r2SCAN on HSE06 geometries run on monoclinic ZrO2 (P21/c), Se on O's site, charge -1, spin 1/2, on the O site with 3 Zr at a mean 2.09 Å, about C1 symmetry, nucleus: Zr with 7 O at 2.04 to 2.34 Å and 1 Se at 3.42 Å, 4.03 Å from the atom with the most spin (remark: hardly checked against measurements for such a metal; the orbital term is left out, and may be large; the isotropic part lacks core polarization; in a test radical the isotropic part was over 25% off the all-electron value) finished: axial ⁹¹Zr hyperfine coupling b (A∥ = a + 2b) = 0.98 MHz